Li2AlON [P63mc] / DFT (r2SCAN) / calculated band gap: 4.6 eV
MgPt₂TiO₄(1 1 1) [#12] / DFT (r2SCAN) / vacuum work function: 4.7 eV
DyMo₂Ga₄ [#139] / DFT (r2SCAN) (remark: 4f moments left out) / magnetic moment per atom: 0.0 μB per atom
HfSiAs [#129] / DFT (PBEsol) / ρ_calc: 9.03 g cm⁻³ / density of states at the Fermi level: 0.32 per eV per atom
WS2, doped with 10^19.6 cm⁻³ Nb, grown at 1050 °C with anion share 0.6 / HSE06 defect energies in mass action (remark: in holes, at the solubility limit) / log10 of the doping limit in cm⁻³: 20.49
YCBr [#12] / r2SCAN+rVV10 / sliding barrier ΔE_slide: 0.96 meV/Å²
Bi₂NF₃(1 0 0) [#115] / r2SCAN+rVV10 (remark: perhaps lowered by a distortion) / surface energy σ: 0.4 J m-2
Na3OBr [Pm-3m] / DFT (r2SCAN) / ρ_calc: 2.93 g cm⁻³ / signed distance to the hull of all other phases (positive above): -6 meV atom⁻¹ / cohesive energy: 3.04 eV/atom
Pt₃Ge [#140] / DFT (r2SCAN) / ρ_calc: 17.88 g cm⁻³ / signed distance to the hull of all other phases (positive above): 13 meV atom⁻¹ / cohesive energy: 5.54 eV/atom / density of states at the Fermi level: 0.17 per eV per atom
Bi₂O₂S [#58], start: r²SCAN / G₀W₀@r2SCAN / smallest direct quasiparticle gap from G0W0 on top of r2SCAN: 2.10 eV / energy of the minimum direct gap above E_g in r²SCAN-based G₀W₀: 0.44 eV
PdP2 [C2/c], (100) surface / learned potential, on a structure that it relaxed and DFT didn't / ΔE_ads of C* (MLFF energy, MLFF-optimised geometry): 5.06 eV / CH₃ adsorption energy from relaxation with a machine-learned potential: -0.54 eV / carbon adsorption energy minus CH₃ adsorption energy, relaxed and evaluated with a machine-learning interatomic potential: 5.60 eV
HfO2: monoclinic HfO2 with 1 N and 1 Si added, and 1 O removed, in charge state +2, structure f8df16 / DFT (r2SCAN) / net change in energy since the start: -0.27 eV